At the HSE06 level, GaAl2As2P (space group Cm) shows a theoretical band gap of 2.08 eV.